formula & system & functional & remark & XPS chemical shift of Ru 3d5/2 from the substrate component [eV] & Ru 3d5/2 initial-state shift vs. the substrate line [eV] & final-state contribution to the Ru 3d5/2 core-level shift relative to the substrate peak [eV] \\
\hline
bare RuAl(110) surface & surface Ru atom (bonded to 6 Al and 4 Ru, and to F and B of the adsorbate; 0.1 Å above the adsorbate-free surface's top heavy atom; one of 2 alike) beside intact adsorbed BF3, coverage 1.00 per nm² & r2SCAN ΔSCF on r2SCAN+rVV10 geometries & its lab check passed, but had no case like this & 0.03 & 0.14 & -0.11 \\